Simulation summary

At the r²SCAN+rVV10 shifted to the HSE06 gap level, Rb2CaSn2S4 (rubidium calcium tin sulfide) in C2/m, no. 12 shows a n(589 nm) at 26° from the a axis of 2.34, a n at 589 nm along the indicatrix axis 54° from the crystallographic c axis of 2.45 and a refractive index n along [010] at λ = 589 nm of 3.75.

At the r2SCAN level, intermetallic V7Ir in I4/mmm, no. 139 (remark: metallic, and in good metals electrons carry most of the heat) shows a B/G of 3.15, a compressional wave velocity of 6.09 km s⁻¹, a sound velocity v_T (shear mode) of 2.88 km s⁻¹, a mean sound speed of 3.24 km s⁻¹, a Debye temp. of 408 K and a minimal lattice thermal conductivity (k_min) of 1.2 W/(m·K).

According to r2SCAN, Hf2CAs in P6_3/mmc, no. 194 has a reflectance at a wavelength of 450 nm of 39 %, a reflectance at a wavelength of 550 nm of 40 %, a reflectance at a wavelength of 633 nm of 43 % and a reflectance at a wavelength of 650 nm of 43 %.

At the r²SCAN+rVV10 level, intermetallic AgIn6Bi2 in P2_1/c, no. 14 shows a (ρλ)_max (worst transport axis) of 18.8 ×10⁻¹⁶ Ω m².